Computed values

When MAX-phase Nb2CGa is calculated with r²SCAN, the calculated density is 7.690 g/cm³, the mean nearest-neighbour (NN) spacing is 2.345 Å, the cell parameter a is 3.138 Å, the lattice parameter c is 13.55 Å and the mean distance between the gallium site and the 12 closest atoms is 2.980 Å. Measurements on it find a density of 7.73 g/cm³ and a = 3.13, c = 13.56 Å. When PbSnTi2O6 (P4/mmm, tetragonal) is calculated with GGA-PBEsol, the calculated density is 7.181 g/cm³, the mean nearest-neighbour (NN) spacing is 2.114 Å, the cell parameter a is 3.912 Å, the lattice parameter c is 7.823 Å and the mean distance between the titanium site and the 6 closest atoms is 1.956 Å. When Hf3S5Se (P3m1, trigonal) is calculated with PBE+D3(BJ), the calculated density is 6.474 g/cm³, the mean nearest-neighbour (NN) spacing is 2.555 Å, the cell parameter a is 3.624 Å and the mean distance between the hafnium site and the 6 closest atoms is 2.562 Å. When MoCo2Al (Fm-3m, cubic) (uniaxially strained by +1.5% along [001]) is calculated with DFT-LDA, the calculated density is 8.367 g/cm³, the mean nearest-neighbour (NN) spacing is 2.495 Å, the shortest bond length from Al to its first coordination sphere is 2.495 Å, the longest center-to-vertex distance in the Al coordination polyhedron is 2.495 Å and the mean transverse normal strain is -0.795 %. When CSi3O8 (C2/m, monoclinic) is calculated with GGA-PBE, the calculated density is 3.895 g/cm³, the mean nearest-neighbour (NN) spacing is 1.654 Å, the cell parameter a is 8.725 Å, the cell length b is 5.121 Å, the lattice parameter c is 4.283 Å and the conventional unit-cell parameter β is 92.24 °. When KSe3I (R3m, rhombohedral) is calculated with GGA-PBEsol, the calculated density is 3.669 g/cm³, the mean nearest-neighbour (NN) spacing is 2.758 Å, the cell parameter a is 7.849 Å, the lattice parameter c is 10.25 Å and the mean first-shell distance at the Se site is 2.438 Å. When InAs (+2% (110) biaxial strain) is calculated with GGA-PBE, the calculated density is 5.214 g/cm³, the mean nearest-neighbour (NN) spacing is 2.687 Å, the shortest bond length from In to its first coordination sphere is 2.687 Å, the longest center-to-vertex distance in the In coordination polyhedron is 2.710 Å and the εzz (z normal to the (110) plane) is -1.259 %. Measurements on unstrained InAs (sphalerite, F-43m) find a density of 5.66 g/cm³. When NbSiC2 (P3m1) is calculated with GGA-PBE, the calculated density is 4.853 g/cm³, the mean nearest-neighbour (NN) spacing is 1.969 Å, the cell parameter a is 3.234 Å, the lattice parameter c is 16.43 Å and the mean distance between the niobium site and the 4 closest atoms is 2.074 Å. We ran GGA-PBE on Ge3N2 (R3m, rhombohedral) and found that its calculated density is 5.789 g/cm³, its mean nearest-neighbour (NN) spacing is 2.137 Å, its cell parameter a is 3.026 Å, its lattice parameter c is 26.69 Å and its mean first-shell distance at the Ge site is 2.419 Å. When TaNbCrC3 (Imm2, orthorhombic) is calculated with GGA-PBEsol, the calculated density is 9.709 g/cm³, the mean nearest-neighbour (NN) spacing is 2.143 Å, the cell parameter a is 3.094 Å, the cell length b is 4.371 Å, the lattice parameter c is 9.155 Å and the mean distance between the chromium site and the 6 closest atoms is 2.148 Å. When Mg3Cu4O7 (R3m, rhombohedral) is calculated with GGA-PBE, the calculated density is 4.381 g/cm³, the mean nearest-neighbour (NN) spacing is 1.967 Å, the cell parameter a is 3.236 Å, the lattice parameter c is 55.04 Å and the mean distance between the copper site and the 4 closest atoms is 1.972 Å. We ran DFT-LDA on Ta2RuNiSi2 (R-3m, rhombohedral) and found that its calculated density is 10.03 g/cm³, its mean nearest-neighbour (NN) spacing is 2.466 Å, its cell parameter a is 3.947 Å, its lattice parameter c is 21.27 Å and its mean distance between the tantalum site and the 7 closest atoms is 2.642 Å. When La2CoVO6 (P4/mmm, tetragonal) is calculated with GGA-PBEsol, the calculated density is 7.196 g/cm³, the mean nearest-neighbour (NN) spacing is 2.046 Å, the cell parameter a is 3.827 Å, the lattice parameter c is 7.620 Å and the mean distance between the cobalt site and the 6 closest atoms is 1.906 Å. When Pt3ISn2N (R3m) is calculated with GGA-PBEsol, the calculated density is 11.13 g/cm³, the mean nearest-neighbour (NN) spacing is 2.230 Å, the cell parameter a is 6.302 Å, the lattice parameter c is 12.54 Å and the mean first-shell distance at the Pt site is 2.016 Å. When Al2S3 (P-3m1, trigonal) is calculated with PBE+D3(BJ), the calculated density is 2.749 g/cm³, the mean nearest-neighbour (NN) spacing is 2.356 Å, the cell parameter a is 3.461 Å, the lattice parameter c is 8.744 Å and the mean distance between the aluminum site and the 6 closest atoms is 2.448 Å. In experiments on Al2S3 (wurtzite), the density is 2550 kg/m³. When IrNiSi4 (R-3m) is calculated with GGA-PBEsol, the calculated density is 7.096 g/cm³, the mean nearest-neighbour (NN) spacing is 2.373 Å, the cell parameter a is 3.904 Å, the lattice parameter c is 38.64 Å and the mean distance between the iridium site and the 8 closest atoms is 2.437 Å. We ran GGA-PBEsol on K3Mo2O7Cl (P6_3/mmc, hexagonal) and found that its calculated density is 3.213 g/cm³, its mean nearest-neighbour (NN) spacing is 2.120 Å, its cell parameter a is 5.931 Å, its lattice parameter c is 15.49 Å and its mean distance between the chlorine site and the 26 closest atoms is 3.714 Å. We ran GGA-PBE on cubic PbTiO3 (Pm-3m, cubic) and found that its calculated density is 8.050 g/cm³, its mean nearest-neighbour (NN) spacing is 2.149 Å, its cell parameter a is 3.969 Å and its minimum nearest-neighbour distance for Pb is 2.806 Å. In experiments on it, a = 3.97 Å (cubic). In experiments on PbTiO3 (P4mm), the density is 7.9 g/cm³ (single crystal). We ran GGA-PBEsol on SbAlPAs (Pmm2, orthorhombic) and found that its calculated density is 4.973 g/cm³, its mean nearest-neighbour (NN) spacing is 2.550 Å, its cell parameter a is 3.912 Å, its cell length b is 5.270 Å, its lattice parameter c is 4.125 Å and its mean distance between the antimony site and the 4 closest atoms is 2.662 Å. We ran DFT-LDA on Ag2Y (Fd-3m, cubic) and found that its calculated density is 8.500 g/cm³, its mean nearest-neighbour (NN) spacing is 2.920 Å, its cell parameter a is 7.809 Å and its mean distance between the silver site and the 6 closest atoms is 2.761 Å. We ran r2SCAN+D3(BJ) on SnMgO2 (P4mm, tetragonal) and found that its calculated density is 4.218 g/cm³, its mean nearest-neighbour (NN) spacing is 2.035 Å, its cell parameter a is 3.815 Å, its lattice parameter c is 4.734 Å and its mean distance between the magnesium site and the 4 closest atoms is 1.984 Å. When HgCdSSe (Pmm2, orthorhombic) is calculated with GGA-PBE, the calculated density is 6.198 g/cm³, the mean nearest-neighbour (NN) spacing is 2.615 Å, the cell parameter a is 4.315 Å, the cell length b is 4.322 Å, the lattice parameter c is 6.093 Å and the mean distance between the mercury site and the 4 closest atoms is 2.655 Å. When NbW2 (P-3m1, trigonal) is calculated with GGA-PBEsol, the calculated density is 15.27 g/cm³, the mean nearest-neighbour (NN) spacing is 2.712 Å, the cell parameter a is 3.006 Å, the lattice parameter c is 6.400 Å and the mean distance between the tungsten site and the 12 closest atoms is 2.869 Å. When ordered MoSe0.75Te1.25 (P3m1, trigonal) is calculated with rev-vdW-DF2, the calculated density is 7.444 g/cm³, the mean nearest-neighbour (NN) spacing is 2.641 Å, the cell parameter a is 3.447 Å and the mean distance between the molybdenum site and the 6 closest atoms is 2.662 Å.